Q: What does HSE give for an In vacancy near the interface of Al2O3 on In-terminated InP(001) (3.5 Å into the InP from interface 1, the upper cation-terminated (001) face of InP against Al2O3, at a site bonded to 4 P) (remark: one site in one model; one charge is only metastable; the defect moves or rebonds away from this site; this method missed its lab check)?
A: The transition level above valence band of InP (+1/0) is 1.36 eV, the transition level below conduction band of InP (+1/0) is -0.03 eV, the transition level above valence band of amorphous Al2O3 (+1/0) is 3.10 eV, the transition level below conduction band of amorphous Al2O3 (+1/0) is 2.34 eV, the transition level above valence band of InP (0/-3) is 1.45 eV and the transition level below conduction band of InP (0/-3) is -0.12 eV.